Simulation summary

## SiC [P-6m2, no. 187], -0.5% isotropic strain within the (0001) plane
rev-vdW-DF2 results
strain perpendicular to the (0001) plane: 0.154 %